{"compound": "trigonal S₂Se₄TiZr₂", "space_group": "P3m1", "system": "tantalum atom occupying a zirconium lattice site (TaZr) (next to 6 Se), 1/8 substitution", "method": "rVV10", "density of states within about 0.4 eV of the Fermi level [states/eV per atom]": 0.370}
{"compound": "monoclinic InO₄Ru", "space_group": "P2/c", "system": "(0 1 0) facet, d_slab = 11.4 Å", "method": "DFT-PBEsol", "remark": "not the ground state; doubtful", "work function [eV]": 5.39}
{"compound": "monoclinic Bi₂BrS₄Sc", "space_group": "C2/m", "system": "neutral sulfur antisite on the bromine site (SBr), pure-element reservoirs, 48-atom supercell", "method": "DFT (LDA)", "remark": "doubtful: it includes the strain energy of another functional's geometry", "formation energy [eV]": 2.70}
{"compound": "LaPtAuGa2", "space_group": "P4/nmm", "method": "PET-OMAD-S (machine-learned potential)", "volume [Å³/atom]": 19.8}
{"compound": "cubic Ta₆TiW", "space_group": "Pm-3", "system": "zirconium atom occupying a tungsten lattice site (ZrW), 1/4 substitution", "method": "DFT-HSE06", "density of states within about 0.4 eV of the Fermi level [states/eV per atom]": 0.662}
{"compound": "bcc Na", "system": "bismuth on a lattice site (BiNa), 1/32 substitution", "method": "PET-OMat-S (machine-learned potential)", "substitution energy [eV]": -0.87}
{"compound": "Hf3MoC2Si2", "space_group": "P3m1", "system": "neutral Si vacancy (next to 3 Hf and 3 Mo), 32-atom cell", "method": "DFT-HSE06", "density of states within about 0.4 eV of the Fermi level [states/eV per atom]": 0.288}
{"compound": "tetragonal Al₅Ir₄Pt", "space_group": "P4/mmm", "system": "(1 1 0) facet, d_slab = 8.3 Å", "method": "MS-B86bl", "work function [eV]": 5.03}